According to r²SCAN, Cu replacing Si (Cu_{Si}) in sinoite (disilicon dinitride oxide) (μ_tot(q = 0) = 3 μB, μ_tot(q = -1) = 2 μB) has a ΔQ (0/-1) of 1.49 amu^½ Å and a largest single-atom relaxation between charge states 0 and -1 of 0.22 Å. According to HSE, a missing P atom (v_{P}) in cubic gallium(III) phosphide (μ_tot(q = +3) = 0 μB, μ_tot(q = +2) = 1 μB) (remark: one charge is never the lowest (negative U); such values missed their lab check) has an energy released on relaxing charge state +3 from the equilibrium geometry of charge state +2 to its own of 0.47 eV, a Huang–Rhys factor S for relaxation in charge state +3 from the geometry of charge state +2 of 32, an energy of the effective phonon mode at charge +3, 1D configuration coordinate for the +3/+2 transition of 14 meV, an energy released on relaxing charge state +2 from the equilibrium geometry of charge state +3 to its own of 0.37 eV, a Huang–Rhys factor S for relaxation in charge state +2 from the geometry of charge state +3 of 27 and an energy of the effective phonon mode at charge +2, 1D configuration coordinate for the +3/+2 transition of 13 meV. At the ωB97M-V//ωB97X-D3(BJ) level, the reactant complex of the gas-phase abstraction Sc(Me-amd)3 + CH3 → Sc(CH3NC(CH2)NCH3)(Me-amd)2 + CH4 (doublet; Me-amd: N,N'-dimethylacetamidinate) (remark: not checked against measurements) shows an enthalpy change from the free reactants at 298 K of -10.1 kJ mol⁻¹. At the r2SCAN+rVV10 level, one Ar atom in non-crystalline La₂Si₂O₇ (bottleneck geometry for a single cell: centre to nearest atom of the empty glass 1.72 Å, shortest guest–glass separation Ar···O 2.69 Å) (remark: not checked against measurements; a learned potential made the glass; bonds of the glass change; what the saddle joins is unconfirmed; the top is approximate, as no saddle converged) shows an E_a for permeation (highest transition state on the easiest route through the glass vs. the free gas) of 2.73 eV, a diffusion activation energy E_D (maximum along the most favourable pathway through the glass, measured from the most stable site) of 2.88 eV and a permeation-barrier zero-point correction ΔE_ZPE of 0.03 eV. According to r2SCAN+rVV10, the reaction Ga-O-H* + InMe3 → Ga-O-InMe2* + CH4 (next cycle's ligand exchange; following O-H* + GaMe3 → O-GaMe2* + CH4 and then O-GaMe2* + H2O → O-GaMe(OH)* + CH4 and then O-GaMe(OH)* + H2O → O-Ga(OH)2* + CH4; the grafted Ga is bonded to one O and one OH of the surface) on α-cristobalite SiO2(101) with 4.9 single silanols per nm² (1.63 nm² cell) (remark: the reference surface relaxed to a lower form; the starting fragment isn't quite the equation's) has a TS bond length of the new H-C bond of 1.48 Å, a TS bond length of the new In-O bond of 2.30 Å, a TS bond length of the scissile O-H bond of 1.18 Å, a TS bond length of the scissile In-C bond of 2.37 Å and a lower bound on the magnitude of the unstable-mode frequency at the transition state of 896 cm^-1. According to r2SCAN+rVV10, the etch step (*C)3CF + HF(g) → (*C)2CF2 + *CH (HF breaking the C-C back bond) on diamond(111), with one F on each top C atom (0.88 nm² cell) (remark: its k-points omit Γ, so the gap may be too wide) has a highest occupied level of the slab relative to the vacuum level before reaction of -8.28 eV and an energy of the lowest unoccupied state of the initial slab, referenced to vacuum of -5.20 eV. According to HSE06 on r2SCAN geometries, Mo interstitial at the 90° Shockley partial dislocation in silicon (Fd-3m, cubic) (Burgers vector 1/6⟨112⟩, line along ⟨110⟩, glide plane (111), core structure: glide set, with the single-period reconstruction, one defect per 15.4 Å of line) (remark: not checked against measurements) has an equilibrium charge state q at the dislocation core for E_F = E_VBM + E_g/2 of 0.00 e, an equilibrium charge state q in the bulk for E_F = E_VBM + E_g/2 of 0.00 e, a charge transition level ε(+1/0) at the dislocation core, relative to the bulk VBM of 0.19 eV and a charge transition level ε(+1/0) in the bulk, relative to the VBM of 0.31 eV. At the r2SCAN-D4//ωB97X-D3(BJ) level, the gas-phase reaction MoOF4 + Si(OSiH3)3 → MoF4 + Si(O)(OSiH3)3 (second reactant: a molecular model of an E′ centre, which is a threefold Si with an unpaired electron; surface modeled: silica) (remark: not checked against measurements; the pair has a much lower bound form, so the molecule may stay on the site instead) shows an enthalpy of reaction at 298 K of 130.5 kJ mol⁻¹. According to RPBE at r2SCAN's lattice, a complex of N replacing O and Sc replacing Hf (N_{O}–Sc_{Hf}) in ordered Hf₀.₅Zr₀.₅O₂ (Pc, monoclinic) (orthorhombic (polar), (001) planes occupied alternately by Hf and Zr, defect charge +3, O site with CN = 3, C1 local symmetry) has an average N–O bond length over 2 bonds to the defect N of 1.371 Å. At the PBEsol ΔSCF on r2SCAN+rVV10 geometries level, a surface Hf atom (bonded to 6 O, and to O of the adsorbate; 1.5 Å below the adsorbate-free surface's top heavy atom; one of 2 alike) beside intact adsorbed Ti(OiPr)4 on OH-terminated m-HfO₂(-111) (terminal OH: 2.3 nm⁻², bridging OH: 2.3 nm⁻²) (surface concentration Γ = 0.57 nm⁻²) (remark: its lab check passed, but had no case like this; its calibration, in a metal, may not carry over; less sure for a transition metal in a compound) shows a binding energy E_b of the hafnium 4f7/2 level with respect to the vacuum level of the surface without adsorbates (calibrated to one measured line) of 20.94 eV. According to r²SCAN, an In atom (with a share of the trapped electrons; neighbours O at 2.21, 2.26, 2.27 and 2.44 Å; nearest metal Zn at 2.73 Å; 2.05 Å from the defect) at an O vacancy (charge 0; the missing O was bonded to 2 In and 1 Zn; nearest metals Zn at 1.7 Å, In at 2.1 Å, In at 2.5 Å, Zn at 2.7 Å and In at 3.0 Å) in a-In-Zn-O (cation ratio In:Zn = 5:1) (remark: a learned potential made the glass; it may ionize in a larger cell) has an increase in s-electron count within the atomic sphere relative to the same atom without the defect of 0.16. According to r2SCAN+rVV10, a short-circuited NiSi₂(111)/Ga₀.₆₇Sc₀.₃₃N(0001)/NiSi₂(111) capacitor with a wurtzite film and Si-terminated electrodes (8 cation planes thick, ordered alloy with zigzag chains of the rarer cation, fluorite-type NiSi2 strained to fit the film, abrupt single-domain model, planes counted from the interface that the polarization points away from) (remark: not checked against measurements) has an out-of-plane polar cation–anion displacement in cation layer 7 of 0.57 Å and an out-of-plane polar cation–anion displacement in cation layer 8 of 0.63 Å. At the DD-PBE0 on r2SCAN geometries level, Co_i in amorphous Y₂O₃ (net charge +1, Fermi energy at midgap, cell average over ground-state sites) (remark: not checked against measurements; a learned potential made the glass; the glass settled further in some cells) shows a solution energy (atomic Co reference) of -3.35 eV. At the rev-vdW-DF2 level, a bilayer of H-WSTe (S-W-Te from the bottom) on H-WSTe (Te-W-S from the bottom) in AbA BcB stacking (stacking written from the bottom layer up, anion sites capitalized) (remark: not checked against measurements; sensitive to the choice of valence shells) shows a distance from the top atomic plane of the lower layer to the bottom atomic plane of the upper layer of 2.948 Å. According to optB88-vdW//rev-vdW-DF2, CH₃NCCH* → CH₂NCCH* + H*, Al/Cu-terminated θ-CuAl₂(101) (remark: the same calculation in rev-vdW-DF2 missed its lab check) has a transition-state energy relative to the adsorbed reactant of 1.20 eV. According to harmonic transition-state theory on RPBE//rev-vdW-DF2, the reaction Rh(hfac)(CO)₂* → Rh(CF₃C(O)CC(CF₃)O)(CO)₂* + H* on Rh(111) precovered with 4.5 C₂H₅ per nm² (1.57 nm² cell, hfac: hexafluoroacetylacetonate) (remark: the barrier may be too high, as the path starts above the reactants' lowest state; may be too fast, as any rise to the separated fragments isn't counted) has a log10 of the reactive sticking probability at 300 °C, assuming no blocking by the layer of -35.7.